| compound | space group | method | directionally averaged hole effective mass (harmonic mean) [m_0] |
|---|---|---|---|
| AuScO₂ | R3̄m | mBJ | 0.500 |